Computed values

the study of doping limits (r2SCAN, against HSE06's band edges) predicts that Na3BeZn2P3 (Cmcm) has a p-type dopability limit above the valence band edge of -0.40 eV, an n-type pinning energy below the CBM of 0.07 eV and a larger of the n-type and p-type doping limits of 0.07 eV. the study of doping limits (r2SCAN+rVV10, against HSE06's band edges) gives SrCu2SnSe4 (Ama2) a p-type dopability limit above the valence band edge of -0.07 eV and an n-type pinning energy below the CBM of 0.47 eV. the study of doping limits (r2SCAN, against HSE06's band edges) gives ZrCuSiAs-type LaZnAsO (P4/nmm) a p-type dopability limit above the valence band edge of -0.82 eV and an n-type pinning energy below the CBM of 0.21 eV. the study of doping limits (r2SCAN, against HSE06's band edges) predicts that KCuIr2S4 (P-3m1) has a p-type dopability limit above the valence band edge of 0.20 eV and an n-type pinning energy below the CBM of 1.68 eV. the study of doping limits (r2SCAN, against HSE06's band edges) gives ZnBeTe2 (Pna2_1) a p-type dopability limit above the valence band edge of -0.76 eV and an n-type pinning energy below the CBM of 0.98 eV. the study of doping limits (r2SCAN+rVV10, against HSE06's band edges) gives 4H-InAs (P63mc) a p-type dopability limit above the valence band edge of -0.59 eV and an n-type pinning energy below the CBM of -1.19 eV. the study of doping limits (r2SCAN, against HSE06's band edges) predicts that ZnSn3O7 (P-1) has a p-type dopability limit above the valence band edge of 1.81 eV and an n-type pinning energy below the CBM of -1.04 eV. the study of doping limits (r2SCAN+rVV10, against HSE06's band edges) gives GaSe (P-3m1) a p-type dopability limit above the valence band edge of -1.05 eV and an n-type pinning energy below the CBM of -0.17 eV.